First-principles data

tetragonal Mn$_{3}$FeAl$_{4}$ (#123) was studied in hybrid DFT (HSE06) (remark: doubtful: it relaxed to a cell whose proportions differ from the given one's by over 8%), where its mean density of states in a window of roughly ±0.2 eV centred on E$_{F}$ equals 0.309 states/eV per atom, its electron spin polarization in an energy window around E$_{F}$ equals -40.78 % and its largest single-site spin moment (m$_{max}$) equals 4.136 Bohr magnetons. rhombohedral SnTeH$_{2}$ (#166) was studied in rSCAN, where its mean density of states in a window of roughly ±0.2 eV centred on E$_{F}$ equals 0.383 states/eV per atom. Within hybrid DFT (HSE06), CaCu2SiAs (I4mm) (on the lattice of CaPd2SiAs) is found to have a mean density of states in a window of roughly ±0.2 eV centred on E$_{F}$ of 0.176 states/eV per atom. tetragonal YZn$_{2}$Al$_{2}$ (#139) was studied in DFT (r2SCAN), where its mean density of states in a window of roughly ±0.2 eV centred on E$_{F}$ equals 0.259 states/eV per atom, its Drude plasma energy ħω_p averaged over directions equals 4.951 eV, its ħω_p,ab equals 5.355 eV, its ω$_{p}$ ∥ c equals 4.022 eV, its ρ$_{0λ}$ averaged over transport directions equals 17.38 10⁻¹⁶ Ω m² and its basal-plane ρλ equals 15.93 10⁻¹⁶ Ω m². tetragonal AgCu$_{5}$ (#123) (+0.75% uniaxial strain along [110]) was studied in hybrid DFT (HSE06), where its mean density of states in a window of roughly ±0.2 eV centred on E$_{F}$ equals 0.236 states/eV per atom, its strain energy equals -0.002 meV atom⁻¹ and its applied uniaxial stress (σ > 0 for tension) equals 0.261 GPa. 1T-TiSe2 (P-3m1) (+1.5% shear strain between [1-100] and [0001]) was studied in r2SCAN+D3(BJ), where its mean density of states in a window of roughly ±0.2 eV centred on E$_{F}$ equals 0.232 states/eV per atom, its mean carrier speed at the Fermi energy equals 3.271 10⁵ m/s, its strain energy equals 0.221 meV atom⁻¹ and its σ$_{shear}$ equals 0.211 GPa. Within DFT (PBEsol), TiMoCN (I-4m2) (on the lattice of TiNbCN) is found to have a mean density of states in a window of roughly ±0.2 eV centred on E$_{F}$ of 0.599 states/eV per atom. Within TM, orthorhombic TaMo$_{2}$Mn (#71) is found to have a mean density of states in a window of roughly ±0.2 eV centred on E$_{F}$ of 0.634 states/eV per atom and a mean carrier speed at the Fermi energy of 5.507 10⁵ m/s. Within r2SCAN+D3(BJ), monoclinic VP$_{2}$ (#12) (-1.6% uniaxial strain along [001]) is found to have a mean density of states in a window of roughly ±0.2 eV centred on E$_{F}$ of 0.120 states/eV per atom, a strain energy of 3.653 meV atom⁻¹ and an applied uniaxial stress (σ > 0 for tension) of -5.572 GPa. cubic Y$_{3}$AlN (#221) was studied in TM, where its mean density of states in a window of roughly ±0.2 eV centred on E$_{F}$ equals 0.406 states/eV per atom. tetragonal Y$_{2}$SbTe (#123) was studied in WC, where its mean density of states in a window of roughly ±0.2 eV centred on E$_{F}$ equals 0.394 states/eV per atom and its mean carrier speed at the Fermi energy equals 6.948 10⁵ m/s. monoclinic HfNb$_{2}$TiN$_{2}$ (#6) was studied in DFT (r2SCAN), where its mean density of states in a window of roughly ±0.2 eV centred on E$_{F}$ equals 0.379 states/eV per atom, its Drude plasma energy ħω_p averaged over directions equals 2.880 eV and its ρ$_{0λ}$ averaged over transport directions equals 21.90 10⁻¹⁶ Ω m².